At the PBEsol level, Ti3PtSi4 [#6] shows a near-Fermi-level density of states (DOS, window half-width ≈ 0.4 eV) of 0.607 states/eV per atom.

According to PBEsol, Cu at the Ni position in Co2NiAl [#139] (1 out of 8) (remark: doubtful) has a total spin moment m_s of the cell of 20.01 μ_B.

According to r2SCAN, Sr2GaTaO6(100) [#87] (11.1-Å-thick slab) has a surface energy γ of 1.43 J/m².

According to LDA, TiGe(0001) [#194] (15.2-Å-thick slab) has a work function Φ of 4.65 eV.

At the PBE level, Sc4O3S3 [#155] shows a volume of 16.1 Å^3/atom.

At the PBEsol level, a neutral O vacancy (site 2 of 8) in HfZrTi2O8 [Cm] (36-atom cell) shows an average outward breathing displacement of the defect's nearest neighbours of 0.015 Å and a maximum host-atom displacement of 0.150 Å.

According to PBEsol, TiSe(010) [#62] (3.4-Å-thick slab) has a near-Fermi-level density of states (DOS, window half-width ≈ 0.4 eV) of 1.195 states/eV per atom.

According to PBEsol+D3(BJ), a neutral C vacancy (4-fold site) in Al6C3N2 [R-3m] (33-atom cell) (remark: doubtful) has a theoretical widest DOS gap near the Fermi level E_F of 0.960 eV.